{"formula": "hexagonal lead fluoride", "sg": "No. 189", "xc": "r²SCAN+rVV10", "Pb s-orbital contribution to the top of the valence band [%]": 39}